- CTiZr2 [P6_3/mmc]: PBEsol a 3.219 Å, lattice constant c 15.06 Å, calculated density 5.958 g/cm³, average distance from each atom to its closest neighbor 2.476 Å, shortest Zr–neighbor distance in the first coordination shell 2.277 Å, longest Zr–X distance (X = first-shell neighbor) 2.277 Å
- LuNi2B2C [I4/mmm]: LDA density of states within about 0.2 eV of the Fermi energy 0.507 states/eV per atom
- ordered In0.5Al0.5P [P-4m2]: PBEsol a 4.008 Å, lattice constant c 5.665 Å, calculated density 3.718 g/cm³, average distance from each atom to its closest neighbor 2.420 Å, shortest P–neighbor distance in the first coordination shell 2.385 Å, longest P–X distance (X = first-shell neighbor) 2.527 Å
- ordered HfS1.75Se0.25 [P3m1], -2.25% biaxial strain in (0001), no Poisson relaxation: PBE+D3(BJ) theoretical minimum direct band gap 0.676 eV